First-principles data

Pca2₁ ZrO2 with 3.12% Al on cation sites and 1.56% H on anion sites, fully relaxed, one Zr31AlO63H SQS, uniform shift-across (SA) switching path through Pbcm, O passing through the cation planes by HSE06 on r2SCAN+rVV10 geometries → theoretical band gap (at the transition state) 5.4 eV
cubic Y2O3, substitutional Sn impurity at the Y site, charge -2, spin 1/2, on the Y site with 6 O at a mean 2.28 Å, about C3 symmetry, nucleus: Y with 6 O at 2.21 to 2.36 Å, 3.56 Å from the atom with the most spin, mean of 3 alike by r2SCAN on HSE06 geometries (remark: this charge is never the stable one; the isotropic part lacks core polarization) → isotropic ⁸⁹Y hyperfine coupling a -3.29 MHz, axial ⁸⁹Y hyperfine coupling b (A∥ = a + 2b) -1.67 MHz
1T-HfS2 in P-3m1, #164, interstitial Ag by r2SCAN+rVV10 → distance from the Ag atom to its nearest neighbour, S (charge +1) 2.63 Å
amorphous indium gallium zinc oxide with an atomic ratio of In:Ga:Zn = 1:1:2, O atom (bonded to 2 Ga and 1 Zn; 3.39 Å from the defect) at an O vacancy holding one H (charge +1; as H on metal; the missing O was bonded to 2 Ga and 1 Zn; nearest metals Ga at 1.8 Å, Zn at 2.2 Å, Ga at 2.9 Å, Zn at 3.1 Å and Zn at 3.2 Å) by HSE06 on r2SCAN geometries (remark: such values missed their lab check; a learned potential made the glass; includes a lasting rearrangement of the glass) → quadrupole coupling C_Q of ¹⁷O 4.99 MHz